Calculated properties

crystal & system & functional & remark & E_a,app along the proposed path (gas-phase reactant as reference) [eV] \\
\hline
dissociation of adsorbed Al(C2H5)3 into adsorbed Al(C2H5)2 and C2H5 on mixed Al/Ni-terminated NiAl(110) precovered with 12.8 aluminum atoms per nm² & simulation cell of 0.94 nm² in the surface plane & rev-vdW-DF2 & this method missed its lab check on clean surfaces' barriers; no saddle, as the path falls straight to the products & -1.32 \\